Formula & Symmetry & Functional & Remark & Direct absorption onset at α = 1 μm⁻¹ [eV] & Theoretical onset energy in excess of the band gap E_g [eV] & Direct absorption onset at α = 10 μm⁻¹ [eV] & Direct optical absorption coefficient α at λ = 589 nm [per μm] & Ideal solar cell efficiency for a 0.5 μm thick absorber with direct absorption only [%] \\
\hline
NiPO4 & P21/c & r²SCAN+U shifted to the HSE06 gap & - & 3.08 & 0.05 & 3.17 & 0.00 & 3.7 \\
C7H6N4S & P-1 & r²SCAN+rVV10 shifted to the HSE06 gap & - & 2.88 & 0.04 & 2.92 & 0.00 & 5.7 \\
Bi2TiO5 & Cmcm & r²SCAN shifted to the HSE06 gap & - & 3.08 & 0.35 & 3.42 & 0.00 & 3.6 \\
ErBiW2O9 & Pnma, orthorhombic & r²SCAN shifted to the HSE06 gap & 4f levels left out & 4.49 & 0.30 & 4.98 & 0.00 & 0.0 \\
RbRh(SO4)2 & C2/m, monoclinic & r²SCAN shifted to the HSE06 gap & - & 3.89 & 0.45 & 5.13 & 0.00 & 0.1 \\
Y3Ge6N11 & P4bm, tetragonal & r²SCAN shifted to the HSE06 gap & - & 4.32 & 0.28 & 4.95 & 0.00 & 0.0 \\
RbLiZnCl4 & P2_1/m, monoclinic & r²SCAN+rVV10 shifted to the HSE06 gap & - & 5.97 & 0.15 & 6.73 & 0.00 & 0.0 \\
CoFeCrO4 & P4_122, tetragonal & r²SCAN+U shifted to the HSE06 gap & - & 3.26 & 0.60 & 3.55 & 0.00 & 2.0 \\
Na2InAcF8 & P2/m & r²SCAN shifted to the HSE06 gap & - & 7.09 & 0.29 & 7.80 & 0.00 & 0.0 \\
Cs2AgNbO4 & I-4 & r²SCAN shifted to the HSE06 gap & - & 4.79 & 0.79 & 5.81 & 0.00 & 0.0 \\
Cs3ScF6 & P4/mnc & r²SCAN shifted to the HSE06 gap & - & 8.69 & 0.28 & 9.17 & 0.00 & 0.0 \\
Ga2O3 & R-3, rhombohedral & r²SCAN shifted to the HSE06 gap & - & 4.87 & 0.25 & 5.66 & 0.00 & 0.0 \\